Y on Zn's site in zinc-blende ZnS in F-43m was studied in r2SCAN with HSE06 band edges (remark: this method missed its lab check), where its most positive stable charge state equals 1 e and its minimum stable charge state equals 0.00 e.